Calculated properties

a (311)-oriented L12 Fe3Ge surface (4.3 Å thick layer) was studied in HSE06 (remark: doubtful: the cells may differ in a second way, such as a distortion that only some of them made, so their differences needn't come from the stated change), where its work function equals 4.37 eV.

a (100)-oriented Co3Ni surface (Pmmn, orthorhombic) (11.9 Å thick layer) was studied in HSE06 (remark: doubtful: the run may have ended in a false, metastable or unconverged electronic or spin state), where its work function equals 4.43 eV.

Within r2SCAN+D3(BJ)-ATM, a (110)-oriented ordered Sr0.5Ca0.5Ag surface (P4/mmm, tetragonal) (8.0 Å thick layer) is found to have a work function of 2.72 eV.

Within rev-vdW-DF2, a (11-20)-oriented Nb2GaC surface (R-3m, rhombohedral) (9.4 Å thick layer) is found to have a work function of 3.82 eV.

Within PBEsol, a (010)-oriented LaRh2Zn5 surface (Immm, orthorhombic) (3.7 Å thick layer) is found to have a work function of 3.93 eV.

a (100)-oriented ZrCoSi surface (P4/nmm, tetragonal) (9.3 Å thick layer) was studied in PBEsol, where its work function equals 3.95 eV.

a (11-20)-oriented TiPdGe surface (P6_3mc, hexagonal) (8.4 Å thick layer) was studied in PBEsol, where its work function equals 4.47 eV.

The (101) surface of tetragonal WO3 (P4/ncc) (11.0 Å film) was studied in LDA, where its work function equals 6.09 eV. In experiments on WO3 (P21/c), the work function is 6.8 eV (photoemission spectroscopy).